Simulation summary

Calculations on Ta3W2Mo (space group P4/mmm, tetragonal) with r2SCAN yield an electron-phonon resistivity at 300 K of 7 μΩ cm.
Calculations on copper (Cu) (space group Fm-3m, cubic) (+1% uniaxial strain parallel to [001]) with r2SCAN yield a calculated VBM–CBM gap of 0.0 eV. As measured, unstrained Cu (Fm-3m) has a band gap of 0 eV (a metal, no gap).
Calculations on HfTeSe (space group C2/m, monoclinic) (ε_biax = +0.75% in the (100) plane) with r2SCAN+D3(BJ) yield a frequency of the lowest Γ-point optical mode (negative values denote imaginary frequencies) of 55.92 cm-1.
With MACE-MPA-0 (machine-learned potential), we obtain for ZnAl5 (space group P-1, triclinic) (remark: doubtful) a formation energy from the elements of 0.0 eV atom⁻¹.